DFT results

Crystal	Symmetry	Functional	Remark	Total magnetic moment per atom [μ_B/atom]
La$_5$Si$_3$	No. 193	DFT-LDA	-	0.0
LiNiO2	C2/m	r2SCAN+U+rVV10	-	0.0
ordered ZnSe$_{0.875}$S$_{0.125}$	No. 216	r2SCAN meta-GGA	-	0.0
Dy$_5$Au$_2$Sb	No. 140	r2SCAN meta-GGA	4f moments left out	0.0
CrGe$_2$	No. 180	r2SCAN meta-GGA	-	0.0
M'-type LuTaO$_4$	-	r2SCAN meta-GGA	-	0.0
rock-salt LiCl	Fm-3m	r2SCAN meta-GGA	-	0.0
BaSr3Ti4O12	I4mm	r2SCAN meta-GGA	-	0.0